Computed values

1. monoclinic GeSiO₄ [C2], +1.2% [100] uniaxial strain: optB88-vdW (remark: doubtful) reciprocal of the direction-averaged inverse hole effective mass 2.381 m0
2. HfTiO4 [P-4m2], on the lattice of HfSnO4: PBE reciprocal of the direction-averaged inverse hole effective mass 1.543 m0
3. monoclinic WSSe [Cm], +1.5% [010] uniaxial strain: vdW-DF-cx reciprocal of the direction-averaged inverse hole effective mass 0.733 m0, elastic strain energy 2.807 meV atom⁻¹, uniaxial normal stress (compression negative) 3.043 GPa
4. rhombohedral Sc₂InGaO₆ [R3], +1.5% [1-100] uniaxial strain: LDA (remark: doubtful) reciprocal of the direction-averaged inverse hole effective mass 1.878 m0
5. monoclinic Mo₄Se₄TeS₃ [Cm], +3% [100] uniaxial strain: r2SCAN+D3(BJ)-ATM reciprocal of the direction-averaged inverse hole effective mass 1.081 m0
6. rhombohedral Sc₃InAlN₅ [R3m], under biaxial strain of +3% in the (0001) plane: r2SCAN reciprocal of the direction-averaged inverse hole effective mass 0.637 m0, elastic strain energy 29.11 meV atom⁻¹, average in-plane stress (tensile positive) 13.60 GPa
7. hexagonal La₂O₃ [P-3m1], -2% [0001] uniaxial strain: r2SCAN+D3(BJ) (remark: doubtful) reciprocal of the direction-averaged inverse hole effective mass 1.880 m0
8. tetragonal Ca₂ZrSnO₆ [P4/mmm]: PBE (remark: doubtful) reciprocal of the direction-averaged inverse hole effective mass 1.450 m0
9. monoclinic InAlO₃ [Cm]: PBE (remark: doubtful) reciprocal of the direction-averaged inverse hole effective mass 3.255 m0
10. GeSc₂Te₄, 2D slab, uniaxial strain of +1.6% parallel to the shortest primitive vector: WC reciprocal of the direction-averaged inverse hole effective mass 0.230 m0
11. trigonal Ga₂SeS [P3m1]: PBE+D3(BJ) reciprocal of the direction-averaged inverse hole effective mass 0.312 m0
12. orthorhombic Ge₂SSe [Pmn2₁], (010) plane strained biaxially by +3%, remaining dimensions unchanged: rev-vdW-DF2 (remark: doubtful) reciprocal of the direction-averaged inverse hole effective mass 1.584 m0